We ran r2SCAN on HfZr5RuS in P1 and found that its enthalpy of formation is -0.5 eV per atom.
When C substituting for B in Sc2Rh5AlB2 in P4/mbm (1 in 8) is calculated with PET-OMat-S (machine-learned potential), the substitutional energy is 2.0 eV.